DFT results

According to transition-state theory on ωB97M-V//r²SCAN+rVV10, the reaction O-H* + HfCpCl3 → O-HfCl3* + CpH (HfCpCl3 = trichloro(cyclopentadienyl)hafnium) at a full inhibitor layer of acetic acid (bound by AcOH + OH* → C2H3O2* + H2O; 6.7 per nm²), less one molecule per cell, on amorphous HfO<sub>2</sub> with 6.7 OH/nm² (in-plane cell area 1.19 nm², pressure of the gas 10 Pa) (remark: not checked against measurements; a lower path may exist; a surface atom is drawn up, over an unknown barrier; an unconfirmed saddle; one patch of a glass that a learned potential made; the top may be a constrained point on the way into the layer; with estimated vibrations) has a log10 of the net rate per site in s⁻¹, ignoring competing reactions (150 °C) of -12.9, a log10 of the net rate per site in s⁻¹, ignoring competing reactions (250 °C) of -9.8 and a log10 of the net rate per site in s⁻¹, ignoring competing reactions (350 °C) of -8.5.
At the transition-state theory on r²SCAN+rVV10 level, the reaction Mo(CO)6 → Mo(CO)5* + CO* at a full inhibitor layer of ethanol (bound by EtOH → C2H5O* + ½ H2; 6.7 per nm²), less one molecule per cell, on clean TiN(100) (in-plane cell area 1.78 nm², pressure of the gas 10 Pa) (remark: not checked against measurements; a product has no bond to the surface, and might desorb; the product can fall back, so it assumes a further step that takes 1 s; with estimated vibrations) shows a log10 of the net rate per site in s⁻¹, ignoring competing reactions (150 °C) of -22.1, a log10 of the net rate per site in s⁻¹, ignoring competing reactions (250 °C) of -20.9 and a log10 of the net rate per site in s⁻¹, ignoring competing reactions (350 °C) of -20.1.
At the transition-state theory on rev-vdW-DF2//r²SCAN+rVV10 level, the reaction [C4H9S]* + Hf(MeCp)2Me(OMe) → Me* + [C4H9S]Hf(MeCp)2(OMe) (Hf(MeCp)2Me(OMe) = methoxo(methyl)bis(methylcyclopentadienyl)hafnium) at a full inhibitor layer of butanethiol (bound by BuSH → C4H9S* + ½ H2; 6.1 per nm²) on W (110), bare (in-plane cell area 1.48 nm², pressure of the gas 10 Pa) (remark: not checked against measurements; an inhibitor lifts off the surface, over an unknown barrier; from a constrained structure, not a true saddle; the final products' energy is unknown; with estimated vibrations) shows a log10 of the net rate per site in s⁻¹, ignoring competing reactions (150 °C) of -105.4, a log10 of the net rate per site in s⁻¹, ignoring competing reactions (250 °C) of -86.3 and a log10 of the net rate per site in s⁻¹, ignoring competing reactions (350 °C) of -73.2.
According to transition-state theory on r²SCAN+rVV10, the reaction Hf(NMe2)4 → Hf(NMe2)3* + NMe2* (Hf(NMe2)4 = tetrakis(dimethylamido)hafnium) at a full inhibitor layer of phenol (bound by phenol → C6H5O* + ½ H2; 2.5 per nm²) on bare Ru(0001) (1.57 nm² cell, gas at 10 Pa) (remark: not checked against measurements; from a constrained structure, not a true saddle; the inhibitors move aside, over an unknown barrier; with estimated vibrations) has a log10 of the net rate per site in s⁻¹, ignoring competing reactions (150 °C) of -17.9, a log10 of the net rate per site in s⁻¹, ignoring competing reactions (250 °C) of -15.7 and a log10 of the net rate per site in s⁻¹, ignoring competing reactions (350 °C) of -14.3.
According to transition-state theory on ωB97M-V//r²SCAN+rVV10, the reaction O-[C4H12NSi]* + HfCl4 → O-HfCl3* + [C4H12NSi]Cl at a full inhibitor layer of bis(dimethylamino)dimethylsilane (bound by SiMe2(NMe2)2 + H* → SiC4H12N* + C2H7N; 2.1 per nm²) on amorphous SiO<sub>2</sub> with 4.1 OH/nm² (in-plane cell area 1.45 nm², pressure of the gas 10 Pa) (remark: not checked against measurements; from a constrained structure, not a true saddle; one patch of a glass that a learned potential made; other bonds change too; the slab has a lower form; with estimated vibrations) has a log10 of the net rate per site in s⁻¹, ignoring competing reactions (250 °C) of -1.4 and a log10 of the net rate per site in s⁻¹, ignoring competing reactions (350 °C) of -1.1.
According to transition-state theory on rev-vdW-DF2//r²SCAN+rVV10, the reaction C4H9S* → C4H8S + H* at a full inhibitor layer of diethyl sulfide (bound by Et2S → C4H9S* + ½ H2; 2.7 per nm²) on Cu (111), bare (simulation cell cross-section 1.48 nm²) (remark: r2SCAN+rVV10 missed its lab check on layers' densities and losses; faster ways of decomposing weren't searched) has a log10 of the net rate per site in s⁻¹, ignoring competing reactions (150 °C) of 0.9, a log10 of the net rate per site in s⁻¹, ignoring competing reactions (250 °C) of 3.3, a log10 of the net rate per site in s⁻¹, ignoring competing reactions (350 °C) of 4.9 and a log10 of the net rate per site in s⁻¹, ignoring competing reactions (450 °C) of 6.1.
At the transition-state theory on rev-vdW-DF2//r²SCAN+rVV10 level, the reaction MoF6 → MoF5* + F* at a full inhibitor layer of ethanol (bound by EtOH + OH* → C2H5O* + H2O; 5.4 per nm²), less one molecule per cell, on amorphous Al<sub>2</sub>O<sub>3</sub> with 7.2 OH/nm² (in-plane cell area 1.11 nm², pressure of the gas 10 Pa) (remark: not checked against measurements; one patch of a glass that a learned potential made; other bonds change too; the inhibitors move aside, over an unknown barrier; the product can fall back, so it assumes a further step that takes 1 s; the slab has a lower form; with estimated vibrations) shows a log10 of the net rate per site in s⁻¹, ignoring competing reactions (250 °C) of -8.7.